Computed values

Compound; Space group; Case; Method; Result
V2Mn5Co2Al3; P-3m1; -; r2SCAN+DMFT at 600 K with a fixed double counting; "relative change in resistivity for a tenfold reduction in the assumed scattering rate 11 %; paramagnetic PF (DMFT, 600 K) 0.6 μW/(cm K²); paramagnetic-state electron thermal conductivity at 600 K from dynamical mean-field theory 6.1 W/mK"
Ti₂Hf₂N₃; C2/m; -; r2SCAN+DMFT at 600 K with no U on the anions, paramagnetic, from the conductivity under 0.5 eV; plasma energy from the DMFT conductivity integrated up to 0.5 eV 4.24 eV
LiCrSe₂O₆; P3; -; r2SCAN+U; formation energy -1.51 eV per atom
PtI₂; Pnnm; temperature: 900, bands: hse06, carriers: electrons, doping: 19; phonons at Γ and the response to a field (r2SCAN); "static dielectric constant used in AMSET 6.3; effective phonon energy for polar optical scattering 5 meV"
CuRbSe (213̄0) surface; P6̄m2; -; r2SCAN+rVV10; surface energy 0.48 J m-2
MoTi₃C₃; Cmcm; -; DFT (r2SCAN); average volume per atom 11.2 Å³/atom
Sn₂Cu₃Pd₃; P6̄m2; -; DFT (r2SCAN); bulk elastic modulus 143 GPa
Ta₂In₃O₆; C2/m; -; r2SCAN+rVV10, for the best-conducting or the mean polarisation; lowest plasmon energy (best-conducting or mean polarization) 3.68 eV